Calculated properties

1. amorphous InGaZnO4 with a low mass density of 5.53 g cm⁻³, O atom (neighbours Zn at 1.95 Å (which has 4 O), Zn at 2.11 Å (4 O), In at 2.11 Å (6 O), In at 2.13 Å (5 O); 2.34 Å from the defect) at interstitial H (charge -1; as H on metal; nearest metals Zn at 1.6 Å, Zn at 1.7 Å, Zn at 2.9 Å, Zn at 3.1 Å and In at 3.3 Å): r2SCAN (remark: not checked against measurements; a learned potential made the glass; usually not the lowest form at this charge; without the cell's charged background, about 0.2 eV higher per unit of positive charge; with the core hole its sign may differ) ΔE_B(O 1s, initial state) with respect to the pristine-film O average -0.17 eV, initial-state O 1s core-level shift (CLS) from the same atom's binding energy in the pristine structure -0.40 eV